First-principles data

At the r2SCAN level, tetragonal Nb5Ir4Pt [P4/mmm] shows an interband ε2 (0.5 eV) of 62, an interband ε2 (0.75 eV) of 31, an interband ε2 (1 eV) of 21, an interband ε2 (1.25 eV) of 16, an interband ε2 (1.5 eV) of 17 and an interband ε2 (2 eV) of 27.
According to r2SCAN, Pt5Cu2Ge [Pbam] has an interband ε2 (0.5 eV) of 96, an interband ε2 (0.75 eV) of 68, an interband ε2 (1 eV) of 55, an interband ε2 (1.25 eV) of 45, an interband ε2 (1.5 eV) of 31 and an interband ε2 (2 eV) of 21.